According to r²SCAN, the (100) surface plane of LaRh2SbAs (space group P4/nmm, no. 129) (4.4 Å thick film) has a work function of 3.87 eV.
At the GAM level, the (11-20) surface plane of titanium tantalum zinc carbide (TiTaZnC) (space group R3m, no. 160) (4.6 Å thick film) shows a work function of 3.54 eV.
According to r2SCAN+SOC, a 2D slab of niobium selenide (Nb3Se2) has a work function of 4.06 eV.
At the optPBE-vdW level, a (11-20) film of In2CoNiSb2 (about 9 Å thick ({110} on the underlying cubic axes), with Au for the outermost Co) (remark: doubtful) shows a work function of 4.43 eV.
According to r²SCAN, the (100) surface of Ni4Zn3Ge (space group I4/mmm) (3.8 Å film) has a work function of 4.55 eV.
According to r²SCAN, Cl substituting for Se (site 3 of 3) in a sheet of Zr2SSe3 (1 in 18) (remark: doubtful) has a work function of 5.01 eV.
According to BLYP, a (001) film of LaIrGe2 (about 9 Å thick, with Cu for the outermost Ir) has a work function of 3.27 eV.
According to DFT-LDA, the (001) surface plane of titanium niobium carbide (TiNb4C4) (space group I4/m, no. 87) (6.7 Å thick film) has a work function of 3.95 eV.